At the PBEsol level, the (100) surface of LaRu2Si2 [I4/mmm] (8.4 Å film) shows an E_surf of 2.18 J/m^2. According to rigid-ion Morse (force field), the rutile SnO2(001) surface [P42/mnm] (thickness t = 4.8 Å) has an E_surf of 2.68 J/m^2. According to CHGNet 0.3.0 (machine-learned potential), the (100) surface of NiPt [C2/m] (4.4 Å film) has an E_surf of 1.33 J/m^2. According to r²SCAN+rVV10, the FeTi2S4(001) surface [C2/m] (thickness t = 5.0 Å) (remark: doubtful: it includes the strain energy of another functional's geometry) has an E_surf of 1.89 J/m^2. According to PBE, the (0001) surface of hcp Ru [P63/mmc] (12.9 Å film) has an E_surf of 2.62 J/m^2. According to r2SCAN, the KO3Br(11-20) surface [R3m] (thickness t = 18.1 Å) (remark: doubtful: it includes the strain energy of another functional's geometry) has an E_surf of 0.19 J/m^2. According to PBE, the face-centered cubic Al(001) surface (thickness t = 22.2 Å) has an E_surf of 0.96 J/m^2. Experimentally, Al (Fm-3m) has a mean surface energy of 0.98 J/m² (solid-vapor surface). According to r2SCAN, the ramsdellite MnO2(100) surface (thickness t = 4.5 Å) (remark: not the ground state; doubtful: it includes the strain energy of another functional's geometry) has an E_surf of 1.19 J/m^2. At the EAM (force field) level, the CoNi2(0001) surface [P-3m1] (thickness t = 6.0 Å) shows an E_surf of 2.76 J/m^2. At the PET-OMat-S (machine-learned potential) level, the ordered Hf0.5Ti0.5O2(100) surface [I-4m2] (thickness t = 3.9 Å) shows an E_surf of 0.64 J/m^2. According to PET-OMat-S (machine-learned potential), the CrSi(001) surface [P213] (thickness t = 9.2 Å) has an E_surf of 2.16 J/m^2. At the PW91 level, the Au2Cu(0001) surface [P-3m1] (thickness t = 13.2 Å) shows an E_surf of 0.84 J/m^2. According to PBE, the ordered Ga0.8Al0.2P(010) surface [Imm2] (thickness t = 9.7 Å) has an E_surf of 0.75 J/m^2. At the PET-OMAD-S (machine-learned potential) level, the (0001) surface of MoGaSi [P3212] (13.2 Å film) shows an E_surf of 2.17 J/m^2. According to r2SCAN, the CsFe2As2(101) surface [I4/mmm] (thickness t = 3.6 Å) (remark: doubtful: it includes the strain energy of another functional's geometry) has an E_surf of 0.65 J/m^2. According to PET-OMat-S (machine-learned potential), the theta-TaN(11-20) surface [P-6m2] (thickness t = 5.9 Å) has an E_surf of 2.56 J/m^2. At the r²SCAN+D3(BJ) level, the Sr2PH(11-20) surface [P3m1] (thickness t = 8.8 Å) (remark: doubtful: it includes the strain energy of another functional's geometry) shows an E_surf of 0.70 J/m^2. According to SevenNet-0 (machine-learned potential), the LaIn3(111) surface [Pm-3m] (thickness t = 11.1 Å) has an E_surf of 0.54 J/m^2. According to PBE, the CdBeSeTe(11-20) surface [P3m1] (thickness t = 8.3 Å) has an E_surf of 0.21 J/m^2. According to PBEsol, the AgHf2N3(11-20) surface [R-3m] (thickness t = 8.2 Å) has an E_surf of 2.05 J/m^2. According to PBE, the (010) surface of CdHg2Zn3Se6 [Cm] (19.0 Å film) has an E_surf of 0.17 J/m^2. According to PBEsol, the (010) surface of LiNb2O5 [Pmmn] (18.2 Å film) has an E_surf of 0.83 J/m^2. At the PET-OMat-S (machine-learned potential) level, the CeFeCoP2(100) surface [I-4m2] (thickness t = 7.5 Å) shows an E_surf of 1.45 J/m^2. At the PET-MAD-S 1.6 (machine-learned potential) level, the InAl2(10-10) surface [P-3m1] (thickness t = 8.0 Å) shows an E_surf of 0.59 J/m^2.